Simulation summary

* half-Heusler HoAuSn, negative charge carriers (e⁻): DFT-HSE06 highest power factor over relaxation time (300 K) 15 ×10¹⁰ W/(m K² s), highest power factor over relaxation time (600 K) 37 ×10¹⁰ W/(m K² s), highest power factor over relaxation time (900 K) 60 ×10¹⁰ W/(m K² s)